r2SCAN and r2SCAN+rVV10 gives hexagonal MoWSeS3 (space group P-6m2, no. 187) a largest electro-optic tensor element rij of 0.24 pm/V, a largest product of the cubed refractive index and the Pockels coefficient of 12.9 pm/V and a highest n³r normalized by the relative permittivity in the field direction of 0.91 pm/V. r2SCAN meta-GGA gives tetragonal MoLa2O6 (space group I-42m, no. 121) a largest electro-optic tensor element rij of 2.56 pm/V, a largest product of the cubed refractive index and the Pockels coefficient of 19.6 pm/V and a highest n³r normalized by the relative permittivity in the field direction of 1.45 pm/V. r2SCAN meta-GGA gives rhombohedral SnRh2MgO6 (space group R3, no. 146) a largest electro-optic tensor element rij of 2.81 pm/V, a largest product of the cubed refractive index and the Pockels coefficient of 64.5 pm/V and a highest n³r normalized by the relative permittivity in the field direction of 5.04 pm/V. r2SCAN meta-GGA predicts that tetragonal BeZn3S4 (space group I-42m, no. 121) has a largest electro-optic tensor element rij of 1.48 pm/V, a largest product of the cubed refractive index and the Pockels coefficient of 18.2 pm/V and a highest n³r normalized by the relative permittivity in the field direction of 2.19 pm/V. r2SCAN meta-GGA gives cubic ScF3 a largest electro-optic tensor element rij of 0.00 pm/V, a largest product of the cubed refractive index and the Pockels coefficient of 0.00 pm/V and a highest n³r normalized by the relative permittivity in the field direction of 0.00 pm/V. r2SCAN and r2SCAN+rVV10 gives monoclinic Ga2Ag2TeSe3 (space group C2, no. 5) a largest electro-optic tensor element rij of 6.27 pm/V, a largest product of the cubed refractive index and the Pockels coefficient of 152 pm/V and a highest n³r normalized by the relative permittivity in the field direction of 13.7 pm/V. r2SCAN meta-GGA predicts that trigonal BaSbAsO6 (space group P312, no. 149) has a largest electro-optic tensor element rij of 0.56 pm/V, a largest product of the cubed refractive index and the Pockels coefficient of 3.58 pm/V and a highest n³r normalized by the relative permittivity in the field direction of 0.33 pm/V. r2SCAN meta-GGA predicts that tetragonal NbN (space group I4_1md, no. 109) has a largest electro-optic tensor element rij of 2.10 pm/V, a largest product of the cubed refractive index and the Pockels coefficient of 217 pm/V and a highest n³r normalized by the relative permittivity in the field direction of 9.03 pm/V. r2SCAN meta-GGA gives InAlN2 (space group I-42d) a largest electro-optic tensor element rij of 0.84 pm/V, a largest product of the cubed refractive index and the Pockels coefficient of 11.1 pm/V and a highest n³r normalized by the relative permittivity in the field direction of 1.10 pm/V. r2SCAN meta-GGA predicts that orthorhombic WMgSr2N4 (space group Pmmn, no. 59) has a largest electro-optic tensor element rij of 0.00 pm/V, a largest product of the cubed refractive index and the Pockels coefficient of 0.00 pm/V and a highest n³r normalized by the relative permittivity in the field direction of 0.00 pm/V. r2SCAN meta-GGA gives tetragonal BeZn3Se4 (space group I-42m, no. 121) a largest electro-optic tensor element rij of 1.95 pm/V, a largest product of the cubed refractive index and the Pockels coefficient of 30.1 pm/V and a highest n³r normalized by the relative permittivity in the field direction of 3.31 pm/V. r2SCAN and r2SCAN+rVV10 predicts that WTe2 (space group P-6m2) has a largest electro-optic tensor element rij of 0.12 pm/V, a largest product of the cubed refractive index and the Pockels coefficient of 8.68 pm/V and a highest n³r normalized by the relative permittivity in the field direction of 0.50 pm/V. r2SCAN meta-GGA predicts that rhombohedral GeNb2O6 (space group R3, no. 146) has a largest electro-optic tensor element rij of 9.65 pm/V, a largest product of the cubed refractive index and the Pockels coefficient of 116 pm/V and a highest n³r normalized by the relative permittivity in the field direction of 2.37 pm/V. r2SCAN meta-GGA predicts that tetragonal CaSrGe2N4 (space group I-4, no. 82) has a largest electro-optic tensor element rij of 3.27 pm/V, a largest product of the cubed refractive index and the Pockels coefficient of 40.9 pm/V and a highest n³r normalized by the relative permittivity in the field direction of 2.48 pm/V. r2SCAN meta-GGA gives tetragonal Cr2CaSrO8 (space group I-4m2, no. 119) a largest electro-optic tensor element rij of 1.03 pm/V, a largest product of the cubed refractive index and the Pockels coefficient of 5.98 pm/V and a highest n³r normalized by the relative permittivity in the field direction of 0.75 pm/V. r2SCAN meta-GGA gives orthorhombic GaTb3O6 (space group Cmc2_1, no. 36) a largest electro-optic tensor element rij of 1.93 pm/V, a largest product of the cubed refractive index and the Pockels coefficient of 15.4 pm/V and a highest n³r normalized by the relative permittivity in the field direction of 1.16 pm/V. r2SCAN and r2SCAN+rVV10 gives InSnF3 (space group Cm) a largest electro-optic tensor element rij of 24.0 pm/V, a largest product of the cubed refractive index and the Pockels coefficient of 222 pm/V and a highest n³r normalized by the relative permittivity in the field direction of 9.12 pm/V. r2SCAN meta-GGA predicts that Zr2TiSnO8 (space group P2) has a largest electro-optic tensor element rij of 6.11 pm/V, a largest product of the cubed refractive index and the Pockels coefficient of 61.3 pm/V and a highest n³r normalized by the relative permittivity in the field direction of 3.21 pm/V. r2SCAN meta-GGA predicts that LiGaSiO4 (space group Pna21) has a largest electro-optic tensor element rij of 0.37 pm/V, a largest product of the cubed refractive index and the Pockels coefficient of 1.61 pm/V and a highest n³r normalized by the relative permittivity in the field direction of 0.29 pm/V. r2SCAN meta-GGA predicts that tetragonal PdSi3P4 (space group I-42m, no. 121) has a largest electro-optic tensor element rij of 0.49 pm/V, a largest product of the cubed refractive index and the Pockels coefficient of 33.3 pm/V and a highest n³r normalized by the relative permittivity in the field direction of 1.69 pm/V. r2SCAN meta-GGA predicts that monoclinic Mo2ZnO7 (space group P2_1, no. 4) has a largest electro-optic tensor element rij of 4.39 pm/V, a largest product of the cubed refractive index and the Pockels coefficient of 27.3 pm/V and a highest n³r normalized by the relative permittivity in the field direction of 3.08 pm/V. r2SCAN meta-GGA gives CaSc2TiO6 (space group R3) a largest electro-optic tensor element rij of 5.13 pm/V, a largest product of the cubed refractive index and the Pockels coefficient of 49.4 pm/V and a highest n³r normalized by the relative permittivity in the field direction of 2.38 pm/V. r2SCAN meta-GGA gives tetragonal B2AsP (space group P-4m2, no. 115) a largest electro-optic tensor element rij of 0.33 pm/V, a largest product of the cubed refractive index and the Pockels coefficient of 9.05 pm/V and a highest n³r normalized by the relative permittivity in the field direction of 0.99 pm/V. r2SCAN meta-GGA gives rhombohedral WMg2CaO6 (space group R3, no. 146) a largest electro-optic tensor element rij of 7.25 pm/V, a largest product of the cubed refractive index and the Pockels coefficient of 52.2 pm/V and a highest n³r normalized by the relative permittivity in the field direction of 3.35 pm/V.